| Formula | Case | Functional | Remark | Shortest bond length between an Ge atom of the adsorbate and an Ti atom of the surface [Å] |
|---|---|---|---|---|
| GeH4 on clean Ti(0001) | coverage 0.84 per nm², reacted: split into GeH (on Ti) and 3 × H (on Ti), 3 Ge-H bonds opened | RPBE | the slab's magnetism is unchecked | 2.60 |